According to r2SCAN+D3(BJ), yttrium replacing zirconium in Hf₃ZrS₇Te (P3m1) (1 in 4) has an energy of substitution of -0.3 eV.
At the TM level, silicon replacing carbon (site 2 of 3) in HfTi₃Mo₄C₈ (P-1) (1 in 24) (remark: doubtful: it includes the strain energy of another functional's geometry) shows an energy of substitution of 2.9 eV.
According to r2SCAN, niobium replacing zirconium in Zr₂Rh₂Ag (P4/mbm) (1 in 12) has an energy of substitution of 1.1 eV.
At the TPSS level, gallium replacing gold in TaRuAu (I4mm) (1 in 9) (remark: doubtful: it includes the strain energy of another functional's geometry) shows an energy of substitution of -0.7 eV.
At the PBEsol level, zinc replacing aluminum in In₃AlAs₂Sb₂ (C2) (1 in 5) shows an energy of substitution of 0.6 eV.
According to PET-MAD-S 1.6 (machine-learned potential), germanium replacing carbon (site 7 of 8) in W₃Si₅C₈ (Pm) (1 in 16) has an energy of substitution of 2.5 eV.
According to PET-MAD-S 1.6 (machine-learned potential), palladium replacing gold (next to 7 Ag, 3 Au and 2 Sn) in Au₅Ag₅Sn₂ (C2/m) (1 in 15) has an energy of substitution of -0.4 eV.
According to MS-PBEl, titanium replacing vanadium in C15 Laves phase TaV₂ (1 in 16) (remark: doubtful: it includes the strain energy of another functional's geometry) has an energy of substitution of 0.8 eV.
At the rev-vdW-DF2 level, Ru substituting for Ta (10-fold site) in Ta2Si (Pnma) (1 in 16) shows an energy of substitution of 0.6 eV.
According to HSE06, germanium replacing antimony (site 2 of 3) in InGa₃AsSb₃ (Pm) (1 in 12) has an energy of substitution of 0.7 eV.
According to rVV10, P substituting for S in Hf2SSe3 (P2/m) (1 in 4) has an energy of substitution of 2.4 eV.
At the HSE06 level, Li substituting for Zn in B2 YbZn (Pm-3m) (1 in 16) shows an energy of substitution of 0.4 eV.
According to mBEEF, Ca substituting for Zr in monoclinic ZrO2 (P21/c) (1 in 8) (remark: doubtful: it includes the strain energy of another functional's geometry) has an energy of substitution of 6.7 eV.
At the AM05 level, Bi substituting for Pb in α-PbO2 (Pbcn) (1 in 8) (remark: doubtful: it includes the strain energy of another functional's geometry) shows an energy of substitution of -0.7 eV.
According to AM05, aluminum replacing indium in ZrIr₂In (I4/mmm) (1 in 8) (remark: doubtful: it includes the strain energy of another functional's geometry) has an energy of substitution of -1.1 eV.
At the PBEsol level, chlorine replacing sulfur (site 2 of 8) in Ag₂CdZn₃Ga₂S₈ (P1) (1 in 16) shows an energy of substitution of 1.2 eV.
At the BLYP level, titanium replacing silicon in akimotoite (MgSiO₃) (1 in 14) (remark: doubtful: it includes the strain energy of another functional's geometry) shows an energy of substitution of -1.8 eV.
According to HSE06, tellurium replacing iodine in La₅Sn₃I (P6₃/mcm) (1 in 4) has an energy of substitution of -0.7 eV.
According to HSE06, lead replacing copper in stannite Cu₂HgSiTe₄ (I-42m) (1 in 10) (remark: doubtful: it includes the strain energy of another functional's geometry) has an energy of substitution of 1.5 eV.
According to HSE06, tin replacing aluminum in BaZn₃Al₄ (P4/mmm) (1 in 16) (remark: doubtful) has an energy of substitution of -0.1 eV.
According to PET-OMAD-S (machine-learned potential), arsenic replacing tellurium (site 3 of 3) in Hf₂Nb₂S₅Te₃ (Pm) (1 in 6) (remark: doubtful: it includes the strain energy of another functional's geometry) has an energy of substitution of 0.6 eV.
At the r2SCAN+D3(BJ)-ATM level, Ru substituting for Zn in LiNbO3-type ZnSnO3 (R3c) (1 in 8) shows an energy of substitution of 3.2 eV.
According to r2SCAN, indium replacing cadmium in CdZn₃S₃Se (Pma2) (1 in 4) has an energy of substitution of 1.5 eV.
At the rev-vdW-DF2 level, germanium replacing arsenic in Al₂PAs (P-6m2) (1 in 9) (remark: doubtful: it includes the strain energy of another functional's geometry) shows an energy of substitution of 1.0 eV.